cubic AlVRe2 [F-43m, cubic], +3% uniaxial strain along [001] by CHGNet 0.3.0 (machine-learned potential) -> elastic strain energy -0.753 meV/atom, uniaxial stress (+ tensile, − compressive) -0.576 GPa
HfTiN2 [Pmmn], -3% biaxial strain in the (001) plane by PET-MAD-S 1.6 (machine-learned potential) -> elastic strain energy 31.18 meV/atom, mean biaxial stress (tension positive) -16.37 GPa
baddeleyite titanium(IV) oxide, +1.6% biaxial strain in the (001) plane, other dimensions held by DFT (PBE) -> elastic strain energy 6.553 meV/atom, mean biaxial stress (tension positive) 6.087 GPa
InGaN2 [Cm], +2.4% biaxial strain in the (010) plane by DFT (PBEsol) -> elastic strain energy 13.74 meV/atom, mean biaxial stress (tension positive) 7.167 GPa
orthorhombic Na2PtO2 [Immm, orthorhombic], +2.4% biaxial strain in the (001) plane by PET-OMAD-S (machine-learned potential) -> elastic strain energy 8.612 meV/atom, mean biaxial stress (tension positive) 4.146 GPa
A15 Ti3Pt, +3% uniaxial strain along [111], other dimensions held by PET-OMat-S (machine-learned potential) -> elastic strain energy 9.626 meV/atom, uniaxial stress (+ tensile, − compressive) 6.343 GPa
monoclinic Ni3Sn4 [C2/m, monoclinic], +1.5% biaxial strain in the (001) plane, other dimensions held by SevenNet-0 (machine-learned potential) -> elastic strain energy 5.005 meV/atom, mean biaxial stress (tension positive) 2.837 GPa
hexagonal V3Sb2Se3 [P-62m, hexagonal], -1.2% uniaxial strain along [0001] by PET-OMat-S (machine-learned potential) -> elastic strain energy 0.383 meV/atom, uniaxial stress (+ tensile, − compressive) -0.505 GPa
Fe6PtCo [P4/mmm], +3% biaxial strain in the (110) plane, other dimensions held by DFT (PBEsol) (remark: doubtful) -> elastic strain energy 27.87 meV/atom
Sr3HfTi2O9 [P-3m1], -1.5% biaxial strain in the (0001) plane by DFT (PBEsol) -> elastic strain energy 6.420 meV/atom, mean biaxial stress (tension positive) -5.350 GPa
monoclinic PtVGeSi [Pm, monoclinic], -1.5% biaxial strain in the (001) plane by PET-OMat-S (machine-learned potential) -> elastic strain energy 4.463 meV/atom, mean biaxial stress (tension positive) -3.130 GPa
monoclinic Sr2RuSnO6 [C2/m, monoclinic], +1.5% shear strain between [010] and [001] by SevenNet-l3i5 (machine-learned potential) -> elastic strain energy 0.332 meV/atom, shear stress σ_s 0.540 GPa